- h-boron nitride, pair made of B-site Si and B-site C, at the measured lattice, charge +1, C1 symmetry: DFT-PBEsol average distance between the defect C atom and 3 neighboring N atoms 1.364 Å